Calculated properties

* orthorhombic MgHg2O3 [Cmc21], temperature: 300: HSE06 c-axis κl at room temperature obtained by solving the BTE at the HSE06 level 1.11 W/mK